Simulation summary

According to HSE06, a nearest-neighbor Sn_Ga–V_N pair in GaN (charge +1, spin 1/2, about C1 symmetry, nucleus: Ga with 3 N at 1.90 to 1.93 Å, 3.24 Å from the atom with the most spin) (remark: the isotropic part lacks core polarization) has a principal value of A(⁶⁹Ga) closest to zero of 370 MHz, a ⁶⁹Ga A-tensor eigenvalue of intermediate magnitude of 371 MHz and a ⁶⁹Ga principal hyperfine coupling constant (largest in magnitude) of 456 MHz.
At the HSE06 level, a nearest-neighbor Ti_Ga–V_Ga pair in beta-Ga2O3 (C2/m) (charge +1, spin 1/2, on the Ga site with 4 O at a mean 1.84 Å and the Ga site with 4 O at a mean 1.84 Å, about C2 symmetry, nucleus: Ga with 6 O at 1.91 to 2.09 Å, 4.48 Å from the atom with the most spin, mean of 2 alike) (remark: the ground state is unsure; may be spin-contaminated; the isotropic part lacks core polarization) shows a principal value of A(⁶⁹Ga) closest to zero of 32.7 MHz, a ⁶⁹Ga A-tensor eigenvalue of intermediate magnitude of 33.2 MHz and a ⁶⁹Ga principal hyperfine coupling constant (largest in magnitude) of 33.3 MHz.